According to PBE, a MoGeSi(001) slab [No. 63] (4.6 Å slab) has a surface energy per unit area of 1.80 J/m^2.

According to PBE, substitutional silver on the silicon site (Ag_Si) in GeSiO4 [No. 14] (1 of 6 replaced) has a total magnetization of the cell of 1 μ_B and a max. atomic spin moment ms of 0.369 μ_B.

According to r2SCAN, ZrCuSiAs [No. 129] has a density of states within about 0.2 eV of the Fermi energy of 0.160 states/eV per atom.

At the r2SCAN level, substitutional scandium on the titanium site (Sc_Ti) (site 2 of 3) in Ti3Nb3Al2C4 [No. 156] (dopant: Sc, 11.1%) shows a density of states within about 0.4 eV of the Fermi energy of 0.294 states/eV per atom.

At the PBEsol level, a slab cut parallel to the (001) plane of InTaO4 (~8 Å thick) shows an electron affinity (EA) of 4.04 eV.

At the PBEsol level, an ilmenite-type MgSnO3(0001) slab [No. 148] (14.1 Å slab) shows an electron affinity (EA) of 3.26 eV.

According to SevenNet-0 (machine-learned potential), a neutral hafnium-site vacancy (V_Hf) (site 3 of 4) in Hf4ZrN5 [No. 8] (relative to the pure elements, supercell of 30 atoms) has a formation enthalpy of 2.17 eV.

According to MACE-MPA-0 (machine-learned potential), a neutral silicon-site vacancy (V_Si) in Zr3SiO8 [No. 215] (relative to the pure elements, supercell of 48 atoms) has a formation enthalpy of 14.13 eV.

At the TASK level, a neutral Ga vacancy (site 1 of 2) in Ga3AlB2P6 [Cm] (36-atom cell) shows a calculated maximum gap around the Fermi energy of 1.153 eV and a calculated occupied-unoccupied gap of 0.000 eV.

At the r2SCAN level, Mn substituting for V (6-fold site) in V2AlO4 [Imma] (1 in 8) shows a substitution energy E_sub of 1.05 eV.

According to PBE+D3(BJ), a freestanding sheet of NbSSe [No. 164] (3-layer-thick film) has a density of states within about 0.2 eV of the Fermi energy of 0.884 states/eV per atom.

According to PBEsol, a Ta3Ga2(100) slab [No. 127] (6.9 Å slab) has a mean NN distance of 2.608 Å, a vertical distance between the film's topmost and bottommost nuclei of 5.659 Å and a shortest interatomic distance of 2.572 Å.